Compound  Symmetry  Theory  Calculated E_g^dir [eV]  Calculated energy gap including spin-orbit interaction [eV]  Calculated SOC-corrected minimum direct gap [eV]
Rb2PbCdF6  Fm-3m, No. 225  HSE06 hybrid DFT  5.71  4.70  5.44